Calculated properties

DFT-r2SCAN run on cubic purple plague (space group Fm-3m), N at a vacancy of Au near Au on Al's site (remark: not checked against measurements) finished: formation energy relative to that of interstitial N next to a vacancy of Al = -0.71 eV